Computed values

At the r2SCAN meta-GGA level, ordered Ga0.5Al0.5P0.25As0.75 [P3m1] shows an atomic volume of 22.2 Å3/atom. According to r2SCAN meta-GGA, Al2WOF5 [I4mm] has an atomic volume of 17.4 Å3/atom.